{"formula": "Mg2BiPO6", "sg": "Cmcm", "case": "As substituting for P, 1 in 4", "xc": "HSE06", "calculated widest gap near the Fermi level [eV]": 5.027, "calculated gap between filled and empty levels [eV]": 5.027}
{"formula": "Hf2NiP", "sg": "P2_1/m, No. 11", "case": "(0 1 0) slab, thickness t = 3.6 Å", "xc": "LDA", "density of states within about 0.2 eV of the Fermi level [states/eV per atom]": 1.085}
{"formula": "ZrSnS2Se2", "sg": "Cc", "case": "Sb substituting for Sn, 1 in 4", "xc": "r2SCAN", "lattice constant a [Å]": 10.63, "lattice constant b [Å]": 10.90, "lattice constant c [Å]": 7.519, "mean distance from the doped site to its 6 nearest neighbours [Å]": 2.680, "change in volume per atom [%]": 0.285}
{"formula": "MgAg3", "sg": "C2/m, No. 12", "case": "V_Ag[0] (site 1 of 3), 32-atom cell, Ag-rich growth conditions", "xc": "vdW-DF-C09", "remark": "doubtful: it includes the strain energy of another functional's geometry", "defect formation energy [eV]": 1.28}